Q: What does GGA-PBEsol give for a (010)-oriented surface of AgPd₅ (space group Cmmm, no. 65) (5.9 Å thick)?
A: The workfunction is 5.20 eV.

Q: What does LDA give for a (100) film of YNi2Zn4 (about 10 Å thick (on the ordered crystal's own axes), with Mg for the outermost Zn)?
A: The workfunction is 3.72 eV.

Task: estimate the r²SCAN result for the (10-10) surface of Ti6GeSi2 (space group P-62m) (5.9 Å film).
Answer: workfunction 4.06 eV

Q: What does GGA-PBEsol give for the (110) surface of Sc5RhGa4 (space group P4/mmm) (9.3 Å film)?
A: The workfunction is 3.80 eV.

Q: What does GGA-PBEsol give for a (101) film of CaCu4Zn4 (about 11 Å thick (on the ordered crystal's own axes))?
A: The workfunction is 4.24 eV.

Task: estimate the BLYP result for a (100)-oriented surface of IrMgGe (space group P4/nmm, no. 129) (10.2 Å thick).
Answer: workfunction 3.66 eV

Task: estimate the GGA-PBEsol result for a (100)-oriented surface of AgMgSr₆ (space group I4/mmm, no. 139) (5.7 Å thick).
Answer: workfunction 2.58 eV

Task: estimate the r²SCAN result for a (112̄0)-oriented surface of tungsten diboride (WB₂) (space group R3̄m, no. 166) (7.5 Å thick).
Answer: workfunction 4.92 eV

Q: What does r²SCAN give for a (110)-oriented surface of NiThSi (space group I4₁md, no. 109) (5.7 Å thick)?
A: The workfunction is 3.48 eV.

Task: estimate the r2SCAN+rVV10 result for the (10-10) surface of Sc2ZnAl3 (space group P63/mmc) (13.8 Å film).
Answer: workfunction 3.71 eV

Task: estimate the mBEEF result for the (010) surface of TiRh6Al5 (space group Cmmm) (19.0 Å film).
Answer: workfunction 5.08 eV

Task: estimate the HSE12 result for the (100) surface of Y2Au2Bi (space group P4/mbm) (11.8 Å film).
Answer: workfunction 3.62 eV